{"compound": "Ni3Pd3FeMn", "space_group": "#47", "system": "+2.4% strain applied along the [010] axis", "method": "DFT-LDA", "density of states within about 0.2 eV of the Fermi level [states/eV per atom]": 0.769, "spin polarisation near the Fermi level [%]": -37.69, "largest spin moment on one atom [μB]": 3.616}
{"compound": "NbVN", "space_group": "#156", "method": "GGA-PBE", "density of states within about 0.2 eV of the Fermi level [states/eV per atom]": 0.480, "mean Fermi velocity [10⁵ m/s]": 4.549}
{"compound": "MgNi4Ge", "space_group": "#187", "method": "DFT-LDA", "density of states within about 0.2 eV of the Fermi level [states/eV per atom]": 0.619}
{"compound": "ordered Sn0.5Ge0.5", "space_group": "#13", "method": "PW91", "density of states within about 0.2 eV of the Fermi level [states/eV per atom]": 0.434, "mean Fermi velocity [10⁵ m/s]": 10.69}
{"compound": "HfTiCN", "space_group": "#160", "system": "[1-100], [0001] shear strain component = +1.5%", "method": "DFT-LDA", "density of states within about 0.2 eV of the Fermi level [states/eV per atom]": 0.300, "mean Fermi velocity [10⁵ m/s]": 6.597}
{"compound": "SnWTe4", "space_group": "#156", "method": "DFT-LDA", "density of states within about 0.2 eV of the Fermi level [states/eV per atom]": 0.535}
{"compound": "Ag", "space_group": "Fm-3m", "expt.": "shear modulus 29 GPa (polycrystal, cast block, average over directions, torsion), Young's modulus 79 GPa (polycrystal, 291 K, worked, static or longitudinal vibrations), C11 124 GPa (single crystal, 300 K), C12 93.67 GPa (fcc, single crystal, 300 K)", "method": "GGA-PBE", "density of states within about 0.2 eV of the Fermi level [states/eV per atom]": 0.275, "mean Fermi velocity [10⁵ m/s]": 13.90, "shear modulus (Hill average) [GPa]": 27.13, "Young's modulus (Hill average) [GPa]": 74.09, "elastic constant C11 [GPa]": 111.0, "elastic constant C12 [GPa]": 81.84}
{"compound": "TiTe2 (titanium(IV) telluride)", "system": "isolated sheet, biaxial in-plane strain ε = +3.6%", "method": "GGA-PBE", "density of states within about 0.2 eV of the Fermi level [states/eV per atom]": 0.411, "energy relative to the unstrained cell [meV/atom]": 16.68, "mean in-plane stress, positive in tension [N/m]": 1.774}
{"compound": "ordered Ta0.2Nb0.8N", "space_group": "#187", "system": "+2% axial strain along [11-20] at fixed cross-section", "method": "GGA-PBEsol", "remark": "doubtful", "density of states within about 0.2 eV of the Fermi level [states/eV per atom]": 0.099}
{"compound": "PbSi3C", "space_group": "C2/m", "method": "r²SCAN", "remark": "doubtful", "density of states within about 0.2 eV of the Fermi level [states/eV per atom]": 0.197}
{"compound": "AuPd2", "space_group": "#63", "method": "optB88-vdW", "density of states within about 0.2 eV of the Fermi level [states/eV per atom]": 1.239}
{"compound": "Pb2HfNbO6", "space_group": "I4mm", "system": "at 5 GPa", "method": "SCAN", "density of states within about 0.2 eV of the Fermi level [states/eV per atom]": 0.430}
{"compound": "Co2RuTa", "space_group": "#123", "system": "[001], [110] shear strain component = +3%", "method": "GGA-PBEsol", "density of states within about 0.2 eV of the Fermi level [states/eV per atom]": 1.077, "mean Fermi velocity [10⁵ m/s]": 3.112}
{"compound": "NbTi2Hf2N5", "space_group": "#8", "method": "WC", "density of states within about 0.2 eV of the Fermi level [states/eV per atom]": 0.314}
{"compound": "AgMoO3", "space_group": "Pm-3m", "method": "GGA-PBE", "remark": "doubtful", "density of states within about 0.2 eV of the Fermi level [states/eV per atom]": 0.237}
{"compound": "IrZr2", "space_group": "#140", "system": "under biaxial strain of +1% in the (001) plane", "method": "TPSS", "density of states within about 0.2 eV of the Fermi level [states/eV per atom]": 1.111}